{"compound": "4H-SiC", "system": "silicon vacancy adjacent to a carbon-on-silicon antisite defect, 4H polytype, charge -1, spin 3/2, on the hexagonal site of Si and the quasi-cubic site of Si, about Cs symmetry, nucleus: C with 3 Si at 1.82 to 1.84 Å, 3.41 Å from the atom with the most spin, mean of 2 alike", "method": "r²SCAN on HSE06 geometries", "net spin on the atom (in its Voronoi cell) [electrons]": 0.566}